We ran DFT-r2SCAN on an O atom (neighbours Zn at 1.94 Å (which has 4 O), Zn at 2.00 Å (5 O), Zn at 2.03 Å (5 O), In at 2.29 Å (6 O); 3.51 Å from the defect) at an O vacancy holding one H (charge -1; as H on metal; the missing O was bonded to 1 In, 1 Ga and 1 Zn; nearest metals Ga at 1.8 Å, Zn at 2.1 Å, In at 2.6 Å, Zn at 2.7 Å and Zn at 3.3 Å) in InGaZnO₄ with an amorphous structure (remark: such values missed their lab check; a learned potential made the glass; it may ionize in a larger cell; metals trap two of the electrons, and in HSE06 such forms are almost never as stable as charge +1; includes a lasting rearrangement of the glass) and found that its C_Q (e²qQ/h) of ¹⁷O is 3.00 MHz and its electric field gradient asymmetry parameter is 0.09.